With DFT-r2SCAN, we obtain for HfO$_2$(100) surface [P4$_2$/nmc] (3.6 Å thick film) (remark: doubtful: it includes the strain energy of another functional's geometry) a surface energy of 1.14 J/m².

With PET-OMat-S+D3(BJ) (machine-learned potential), we obtain for a sheet of HfZrS3Se [Cm] (1 layer) a cleavage energy of 0.41 J/m².

When bulk GeBiSbTe4 (trigonal, R-3m) is measured, the band gap is 0.2 eV. With HSE06@PBE, we obtain for a sheet of GeBiSbTe4 [P21/m] (1 layer) a calculated smallest direct gap of 1.258 eV.

With HSEsol, we obtain for the (100) surface of InGaAl2N4 [I-4] (11.4 Å film) a calculated band gap of 1.03 eV.

With HSE06@PBE, we obtain for a 2D sheet of aluminum chloride AlCl3 an ionization potential of 8.97 eV.

With DFT (LDA), we obtain for the (10-10) surface of α-Ta2C [P-3m1] (10.7 Å film) (remark: doubtful: it includes the strain energy of another functional's geometry) a surface energy of 4.23 J/m².

With DFT-PBE, we obtain for ilmenite ZnSnO$_3$(0001) surface (9.5 Å thick film) a surface energy of 0.34 J/m².

Calculations on Sr substituting for Ca in CaNiH3 [Pm-3m] (1 in 8) with DFT-r2SCAN (remark: doubtful: it includes the strain energy of another functional's geometry) yield a substitution energy of 0.42 eV.

With DFT-PBE, we obtain for the (11-20) surface of ZnGeN2 [R3m] (6.4 Å film) a mean distance to the nearest neighbour of 1.856 Å, a distance between the film's outermost nuclei of 5.377 Å and a shortest distance between two atoms of 1.759 Å.

Calculations on a freestanding sheet of 1T'-MoTe$_2$ (2-layer slab) with PBE+rVV10L yield a density of states within about 0.2 eV of the Fermi level of 0.320 states/eV per atom.

With DFT-PBE, we obtain for YAl$_2$Sc$_4$N$_7$ [C2/m] a density of 4.438 g/cm³, a mean distance to the nearest neighbour of 2.175 Å, a lattice constant a of 10.47 Å, a lattice constant b of 3.151 Å, a lattice constant c of 9.608 Å and a β of the conventional cell of 96.44 °.

Calculations on As replacing Si ($\mathrm{As_{Si}}$) (next to 4 Si) in GeSi$_5$ [Imm2] (x_As = 10%) with DFT-PBEsol yield a lattice constant a of 3.888 Å, a lattice constant b of 11.57 Å, a lattice constant c of 5.506 Å, a mean distance from the doped site to its 4 nearest neighbours of 2.432 Å and a change in volume per atom of 0.424 %.